First-principles data

* the gas-phase silylation Pt(MeCp)(CH3)3 + Si2H6 → Pt(MeCp)(SiH3)(CH3)2 + SiH3CH3: ωB97M-V//ωB97X-D3(BJ) (remark: not checked against measurements) reaction enthalpy at 298 K -125.9 kJ/mol, Gibbs energy of reaction at 100 °C and 1 bar -121.2 kJ/mol, Gibbs energy of reaction at 200 °C and 1 bar -120.0 kJ/mol, Gibbs energy of reaction at 300 °C and 1 bar -118.7 kJ/mol, Gibbs energy of reaction at 400 °C and 1 bar -117.3 kJ/mol
* gas-phase reaction cyclo[CH(CH2CH3)CH2CH2CH2CH2] → cyclo[CH2CH2CH2CH2CH] + C2H5: RPBE//PBE0-D3(BJ) reaction enthalpy at 298 K 292.6 kJ/mol
* the gas-phase reaction AlH2(Me-amd) → AlH + HMe-amd, HMe-amd: N,N'-dimethylacetamidine, Me-amd: N,N'-dimethylacetamidinate: optB88-vdW//PBE0-D3(BJ) (remark: not checked against measurements) reaction enthalpy at 298 K 302.0 kJ/mol
* the gas-phase oxidative addition RhCl(CO) + CH3OH → RhH(CH3O)Cl(CO): PW6B95-D3(BJ)//ωB97X-D3(BJ) (remark: the same calculation in ωB97M-V missed its lab check on transition metals' reaction enthalpies) reaction enthalpy at 298 K -14.6 kJ/mol
* gas-phase reaction Ta(NEt2)5 + H2O → Ta(NEt2)4(OH) + HNEt2: ωB97M(2)//PBE0-D3(BJ) (remark: not checked against measurements) reaction enthalpy at 298 K -53.2 kJ/mol
* gas-phase oxidative addition of CH3OH to W(CO)5 to form WH(CH3O)(CO)5: r2SCAN-D4//ωB97X-D3(BJ) (remark: the same calculation in ωB97M-V missed its lab check on transition metals' reaction enthalpies) reaction enthalpy at 298 K 5.6 kJ/mol
* gas-phase reaction AlH2(NCO) → AlH + HNCO: PBE0-D3(BJ) (remark: not checked against measurements) reaction enthalpy at 298 K 259.4 kJ/mol, reaction entropy at 298 K and 1 bar 133 J/(mol K)
* gas-phase reaction HfCl4 + Si(NH2)(OSiH3)3 → Hf(NH2)Cl3 + SiCl(OSiH3)3, second reactant: a molecular model of an amino group on oxide; surface modeled: silicon oxynitride: PBE0-D3(BJ)//ωB97X-D3(BJ) (remark: not checked against measurements; the pair has a much lower bound form, so the molecule may stay on the site instead) reaction enthalpy at 298 K 46.1 kJ/mol